Computed values

Cr21 Nb2 V1 [C2/m] | HSEsol | density of electronic states g(E) within roughly 0.4 eV on either side of the Fermi level: 0.418 states/eV per atom
Co2 Pd1 Ti2 [P4/mbm], (100) facet, film thickness 10.1 Å | DFT (PBEsol) | density of electronic states g(E) within roughly 0.2 eV on either side of the Fermi level: 1.005 states/eV per atom
L12 Ni3Ge [Pm-3m], Au substitutional on Ni (Au(Ni)), 4.17% Au doping | r²SCAN+SOC | density of electronic states g(E) within roughly 0.4 eV on either side of the Fermi level: 0.589 states/eV per atom
Ca4 Se5 Y1 [I4/mmm] | PET-MAD-S 1.6 (machine-learned potential) | ΔHf: -2.25 eV/atom
Cs2HgF4 [I4/mmm], (001) surface, 14.2 Å film | hybrid DFT (HSE06) | calculated Eg^dir: 5.263 eV
Hg2InSe [C2/m], (110) surface, 7.8 Å film | HISS | calculated Eg^dir: 1.238 eV
Mo2 Nb1 W3 [Imma], (110) facet, film thickness 4.0 Å | hybrid DFT (HSE06) (remark: doubtful: it includes the strain energy of another functional's geometry) | E_surf: 3.45 J/m2
Na2Al2SSe3 [C2], Sn substituting for Al, 1 in 8 | SCAN+rVV10 | total magnetic moment per cell: 1 μB | largest local magnetic moment (spin contribution): 0.211 μB
As1 Cr1 Mo1 P3 [Cm] | rMS-RPBEl | density of electronic states g(E) within roughly 0.4 eV on either side of the Fermi level: 0.350 states/eV per atom
Co2 Ge4 Hf3 [C2/m], Ga substitutional on Ge (Ga(Ge)) (3-fold site), site fraction 1/16 | r²SCAN+rVV10 (remark: doubtful: the cells may be in different spin or electronic states, so their differences needn't come from the stated change) | density of electronic states g(E) within roughly 0.4 eV on either side of the Fermi level: 0.378 states/eV per atom | total magnetic moment per cell: 6.785 μB
Hf1 S1 Te5 Zr2 [Cm], atomically thin sheet, 2L | rev-vdW-DF2 | density of electronic states g(E) within roughly 0.2 eV on either side of the Fermi level: 0.261 states/eV per atom
O8 Sn1 Ti3 [P2], As substitutional on O (As(O)) (site 2 of 4), site fraction 1/16 | MACE-MPA-0 (machine-learned potential) | energy of substitution: 7.03 eV